First-principles data

Within r²SCAN+SOC, Cu3Rh6Si2Sn in #71 (remark: doubtful: it includes the strain energy of another functional's geometry) is found to have an energy of mixing from Rh2CuSi and Rh2CuSn in the Fm-3m structure of 10.93 meV/atom.